Simulation summary

| Formula | Case | Method | Remark | Result |
|---|---|---|---|---|
| clean tungsten (110) surface | tetrakis(dimethylamido)hafnium adsorbed on a full inhibitor layer of tris(dimethylamino)(methyl)silane (bound by SiMe(NMe2)3 → SiC5H15N2* + C2H6N*; 1.3 per nm²), supercell area of 1.48 nm² | rev-vdW-DF2//r²SCAN+rVV10 | not checked against measurements; the inhibitors move aside, over an unknown barrier | molecular adsorption energy (negative if bound) -0.80 eV |
| amorphous HfO2 with 6.7 OH per nm² | reaction C6H6O3P* + H* → C6H6 + HO3P* at a full inhibitor layer of phenylphosphonic acid (bound by PhPO3H2 + OH* → PC6H5O3* + H* + H2O; 3.3 per nm²), 1.19 nm² cell | transition-state theory on ωB97M-V//r²SCAN+rVV10 | r2SCAN+rVV10 missed its lab check on layers' densities and losses; one patch of a glass that a learned potential made; other bonds change too; the loss may only thin the layer | common logarithm of the net per-site reaction rate in s⁻¹ at 150 °C, competition from other reactions ignored -19.0; common logarithm of the net per-site reaction rate in s⁻¹ at 250 °C, competition from other reactions ignored -12.9; common logarithm of the net per-site reaction rate in s⁻¹ at 350 °C, competition from other reactions ignored -8.7; common logarithm of the net per-site reaction rate in s⁻¹ at 450 °C, competition from other reactions ignored -5.7 |
| clean copper (111) surface | reaction [C6H6O3P]* + HfCl4 → Cl* + [C6H6O3P]HfCl3* at a full inhibitor layer of phenylphosphonic acid (bound by PhPO3H2 → PC6H6O3* + ½ H2; 4.7 per nm²), supercell area of 1.48 nm² | rev-vdW-DF2//r²SCAN+rVV10 | not checked against measurements; a higher saddle may lie on the way; from a constrained structure, not a true saddle; includes a rearrangement of the surface | energy of the transition state with respect to the separated reactants 1.06 eV; activation energy Ea referenced to the adsorbed state 1.38 eV |
| TiN(100) (clean surface) | reaction Mo(CO)6 → Mo(CO)5* + CO* at a full inhibitor layer of hexafluoroacetylacetone (enol) (bound by Hhfac → C5HO2F6* + ½ H2; 2.8 per nm²), supercell area of 1.78 nm² | rev-vdW-DF2//r²SCAN+rVV10 | not checked against measurements; from a constrained structure, not a true saddle; its electronic state is in doubt | activation energy Ea referenced to the adsorbed state 5.27 eV |
| methylated amorphous SiO2 (a model of SiOCH), with 2.8 Si-CH3 and 1.4 OH per nm² | bis(1-dimethylamino-2-propoxo)copper adsorbed on a full inhibitor layer of (dimethylamino)trimethylsilane (bound by SiMe3(NMe2) + H* → SiC3H9* + C2H7N; 0.7 per nm²), 1.45 nm² cell | ωB97M-V//r²SCAN+rVV10 | not checked against measurements; one patch of a glass that a learned potential made; the slab may have a lower form | molecular adsorption energy (negative if bound) -1.00 eV |
| clean ruthenium (0001) surface | reaction Hf(NMe2)4 → C8H23HfN4* + H* (by C-H scission; Hf(NMe2)4 = tetrakis(dimethylamido)hafnium) at a full inhibitor layer of butyltrihydroxysilane (bound by Si(nBu)(OH)3 → SiC4H11O3* + ½ H2; 5.1 per nm²), supercell area 1.57 nm², p_gas = 10 Pa | transition-state theory on optB88-vdW//r²SCAN+rVV10 | not checked against measurements; from a constrained structure, not a true saddle; the final products' energy is unknown; with estimated vibrations | common logarithm of the net per-site reaction rate in s⁻¹ at 150 °C, competition from other reactions ignored -81.0; common logarithm of the net per-site reaction rate in s⁻¹ at 250 °C, competition from other reactions ignored -66.8; common logarithm of the net per-site reaction rate in s⁻¹ at 350 °C, competition from other reactions ignored -57.1 |